First-principles data

NW (Fm3̄m, #225) by SCAN (remark: doubtful) -> Fermi velocity averaged over the Fermi surface 7.989 10⁵ m/s
beta′-NbRu by DFT (PBE) -> Fermi velocity averaged over the Fermi surface 4.671 10⁵ m/s
AgCuInPd (P3m1, #156) by DFT (PBE) (remark: doubtful) -> Fermi velocity averaged over the Fermi surface 7.515 10⁵ m/s
CsCl-type CoHf by SCAN (remark: not the ground state) -> Fermi velocity averaged over the Fermi surface 6.024 10⁵ m/s
CPbSiSn (Pmm2, #25) by DFT (PBE) (remark: doubtful) -> Fermi velocity averaged over the Fermi surface 7.486 10⁵ m/s
simple cubic Sb, at 4 GPa by DFT (r2SCAN) -> Fermi velocity averaged over the Fermi surface 16.96 10⁵ m/s
Yb (P6₃/mmc, #194) by PBEsol+SOC -> Fermi velocity averaged over the Fermi surface 0.717 10⁵ m/s
CuNi (Pm3̄m, #221) by DFT (PBE) -> Fermi velocity averaged over the Fermi surface 2.045 10⁵ m/s, maximum local spin moment 0.202 μ_B
AlMo (Cmmm, #65) by DFT (PBE) (remark: doubtful) -> Fermi velocity averaged over the Fermi surface 6.477 10⁵ m/s
hcp Hf by LDA+SOC (remark: doubtful) -> Fermi velocity averaged over the Fermi surface 3.270 10⁵ m/s
AlCuTa₂ (Pmmm, #47) by PW91 (remark: doubtful) -> Fermi velocity averaged over the Fermi surface 3.678 10⁵ m/s
ordered Sn₀.₅Ge₀.₅ (Fm3̄m, #225) by PW91 (remark: doubtful) -> Fermi velocity averaged over the Fermi surface 13.39 10⁵ m/s
Ru₂TaTi (Fm3̄m, #225) by DFT (PBE) -> Fermi velocity averaged over the Fermi surface 3.352 10⁵ m/s, isotropic shear modulus μ (Hill approximation) 73.88 GPa, isotropic Young's modulus in the Voigt–Reuss–Hill (VRH) scheme 200.6 GPa, stiffness matrix element C11 311.1 GPa, stiffness matrix element C12 196.4 GPa, stiffness matrix element C44 87.51 GPa
Co₃Fe (Pm3̄m, #221) by SCAN (remark: doubtful) -> Fermi velocity averaged over the Fermi surface 4.753 10⁵ m/s
IrRu₃ (Pmm2, #25) by r2SCAN+rVV10 (remark: doubtful) -> Fermi velocity averaged over the Fermi surface 5.636 10⁵ m/s
CdAl (R-3m) by WC (remark: doubtful) -> Fermi velocity averaged over the Fermi surface 14.62 10⁵ m/s